| crystal | case | method | remark | IIR per cell (E ⊥ surface) [km/mol] |
|---|---|---|---|---|
| pristine β-Ga2O3(010) | band of the antisymmetric Ga-N stretch of N bonded to two C and two Ga (mixed with the skeletal bend at N bonded to two C and two Ga; skeletal bend at Ga bonded to N and three O; one mode per cell) at the reacting site after the step SiMe3(NMe2) → SiMe3* + NMe2*, in-plane cell area of 1.4 nm² | rev-vdW-DF2 | not checked against measurements; the product may have lower forms | 2.4 |